DFT results

unimolecular rate theory on ωB97M-V//PBE0-D3(BJ) run on gaseous IrO3, 10 Pa in 100 Pa of N2 (remark: this method missed its lab check on main-group rates; spin-contaminated) finished: lg(k_upper / s⁻¹) at 100 °C, one-step unimolecular decomposition, sum over channels = -40.4, lg(k_upper / s⁻¹) at 200 °C, one-step unimolecular decomposition, sum over channels = -29.2, lg(k_upper / s⁻¹) at 300 °C, one-step unimolecular decomposition, sum over channels = -22.1, lg(k_upper / s⁻¹) at 400 °C, one-step unimolecular decomposition, sum over channels = -17.0
RPBE run on single adsorbed cobalt atom on bare (0001)-oriented theta-TaN terminated by its tantalum plane (remark: the same calculation in r2SCAN+rVV10 missed its lab check on metal adatoms; functionals disagree on its spin) finished: adatom binding energy relative to the free atom (negative = bound) = -4.430 eV
RPBE//rev-vdW-DF2 run on rock-salt niobium monocarbide (remark: not checked against measurements) finished: formation enthalpy = -0.53 eV per atom [measured: formation enthalpy -138 kJ/mol (298 K)]
r²SCAN ΔSCF run on TiN(001)/m-HfO₂(010)/TiN(001) stack, N atom (bonded to 6 Ti at 2.02 to 2.16 Å; 3.4 Å from the defect's centre; 2.1 Å into the electrode from the electrode's outer plane) at interstitial H (3.1 Å into the electrode from the electrode's outer plane) in a stack (remark: atoms' shifts narrowly missed their lab check; one small model of the interface; the stack has a lower, rebuilt form) finished: N 1s core-electron binding energy (CEBE) from the Fermi level, with one-line calibration to experiment = 397.22 eV, N 1s core-level shift relative to the mean binding energy inside the defect-free electrode = 0.18 eV
PBEsol run on interstitial boron atom at the commensurate interface between tetragonal MoSi₂(110) and the Ta-terminated (0001) surface of WC-type TaN, one solute atom per 0.71 nm², matched at 4:9 surface cells, rotated by 0.1°, TaN strained by 2.8% and 2.5% (remark: the same calculation in r2SCAN missed its lab check; an idealized interface, with no sites tried inside the TaN; the conductor would break within itself first) finished: free-surface minus interface segregation energy per solute atom (Rice-Wang, negative = embrittling), with the solute on the TaN fracture surface = -0.27 eV
DD-PBE0 on HSE06 geometries run on silicon-I, substitutional gold next to interstitial fluorine, charge 0, spin 1, about Cs symmetry, nucleus: Si with 3 Si at 2.33 to 2.34 Å and 1 Au at 2.43 Å, with the most spin, mean of 3 alike (remark: the ground state is unsure) finished: spin-up minus spin-down electron count in the atom's Voronoi cell = 0.263 electrons
ωB97M-V//PBE0-D3(BJ) run on gas-phase reaction BCl2(OSiH3) → BCl2 + OSiH3 (remark: not checked against measurements) finished: DH_298 (bond dissociation enthalpy) = 626.6 kJ mol⁻¹, Gibbs free energy of reaction at 298 K and 1 bar = 576 kJ mol⁻¹, Gibbs free energy of reaction at 500 K and 1 bar = 540 kJ mol⁻¹, Gibbs free energy of reaction at 700 K and 1 bar = 504 kJ mol⁻¹
r²SCAN+rVV10 with PBEsol's Born charges and ε∞ run on rutile TiO2, (110) film strained 25% of the way to the lattice of RhO2, space group Ima2, the ideal rutile cell's axes a ≤ b, single domain at 0 K and fixed strain (remark: this method missed its lab check; its symmetry isn't settled; undoped rutile TiO2 comes out much too soft) finished: smallest principal static dielectric constant ε_s,min = 275, median eigenvalue of the static permittivity tensor ε_s = 387, highest principal value of the static permittivity tensor = 860